Calculated properties

Crystal; Space group; Case; Theory; Result
Rh3Sn3Ge4; No. 229; -; r2SCAN; E_f -0.28 eV/atom
TlGaTe2; No. 140; -; r²SCAN+rVV10; E_f -0.44 eV/atom
beryllium defect in GaN; -; -; VASP (HSE06 on PBE+U geometries); "h⁺ capture barrier 0.00875 eV; radiative C_n 0.311 10⁻¹³ cm³/s"
K2ZnF4; No. 55; -; r2SCAN; "ρ_calc 3.36 g cm⁻³; atomisation energy per atom 3.77 eV/atom"
KErTe2; No. 166; Sb incorporated on the Te sublattice; the study of a defect (r²SCAN+rVV10, against HSE06's band edges, with one trapped carrier's self-interaction removed); ΔH_f of the defect at E_F = E_VBM + E_g/2 in its most favorable growth limit 0.68 eV
⅓ Br + ⅓ Cl + ⅓ OH on Si(111) at −1.5% strain; -; -; VASP (PBE); "grafting energy -0.569 eV per site; IP 5.23 eV; surface electron affinity 4.80 eV"
NaLiCl2; R-3m; -; r2SCAN; V/N 19.3 A^3/atom
Sr2AlNbO6; No. 164; -; r2SCAN; magnetization M 0.00 μB per atom